Computed values

wurtzite magnesium telluride, type: NiAs by r²SCAN+rVV10 → relative energy of the NiAs-type form 23 meV per atom